Calculated properties

Ta2RuCo5 in Cmmm, no. 65; r2SCAN+rVV10; volume 12.1 Å³/atom
In2Ga2Al2P3Sb2As in P1, no. 1; AM05 (remark: doubtful: it includes the strain energy of another functional's geometry); energy of mixing from In4Al2P3Sb2As and Ga4Al2P3Sb2As in the R3 structure 26.46 meV/atom